Simulation summary

Formula	Symmetry	Functional	Formation energy per atom [eV per atom]	measured
CuMnVO4	Cmcm	r²SCAN	-1.99	-
TiSn2O6	P4_2/mnm	r²SCAN	-2.32	-
Ge3TeSe2	P3m1	optB86b-vdW	-0.19	-
K2CuSb	Cmcm	r²SCAN	-0.41	-
Sc2O	R-3m	r²SCAN+rVV10	-2.09	-
Bi5Nb3O15	Pnc2	r²SCAN+rVV10	-2.13	-
Ti7NbN8	Fm-3m	r²SCAN	-1.84	-
MnCo6Si	Amm2	r²SCAN	-0.17	-
Ba2Te3	P-1	r²SCAN	-1.64	-
BaCd4Ge2	Cmmm	r²SCAN	-0.30	-
calcium zirconium borate (CaZr(BO3)2)	R-3	r²SCAN	-3.17	-
SrY2S4	Pnma	r²SCAN	-2.47	-
Ag2S3	Fdd2	r²SCAN	0.00	-
ordered CuTe0.5S0.5	P-4m2	HSE06	-0.11	-
ScSbSe	P4/nmm	r²SCAN+rVV10	-1.26	-
perovskite gadolinium manganite	-	r²SCAN	-2.98	-
Sb2Si2Te5	P-3m1	r²SCAN+D4	0.05	-
La5IrS4	I4/mmm	r²SCAN	-2.09	-
La2Pd2In	P4/mbm	r²SCAN	-0.90	-
Cd3SeS2	Cc	r²SCAN	-0.79	-
V2SiO5	P-1	r²SCAN	-2.77	-
α-thorium dicarbide	-	r²SCAN	-0.39	formation enthalpy -117.2 kJ/mol (monoclinic, 298 K)
ordered HgSe0.75S0.25	P-43m	r²SCANh	-0.27	-
Ca2NbO4	Pbam	HSE06	-2.91	-
YMoB4	Pbam	r²SCAN	-0.67	-
Zn4TeSe2S	I-42m	HSE06	-0.81	-
strontium zinc silicate (Sr2ZnSi2O7)	P-42_1m	r²SCAN	-3.02	-
GdIrGa5	P4/mmm	r²SCAN	-0.59	-
AgCdF3	R3c	r²SCAN+rVV10	-1.93	-
olivine-type Ca2GeS4	-	r²SCAN+rVV10	-1.61	-
Y2CdPb3	Cmmm	r²SCAN	-0.50	-
Ag2CdSiTe3Se	Cm	r²SCAN+rVV10	-0.23	-